DFT results

r2SCAN+U run on Mn2FeF6 (space group P42/mnm) finished: calculated band gap = 2.82 eV